an isolated Mn adatom on strained Au(111) (in-plane εxx = εyy = −1.5%) was studied in r²SCAN+rVV10, where its distance to the nearest Au atom (at its lowest site) equals 2.58 Å, its height above the clean surface's outermost atom (at its lowest site) equals 1.97 Å, its Bader charge (at its lowest site) equals 0.85 e, its magnitude of its Hirshfeld spin moment (at its lowest site) equals 4.89 μB and its energy in the hcp hollow less that in the fcc hollow equals 0.014 eV.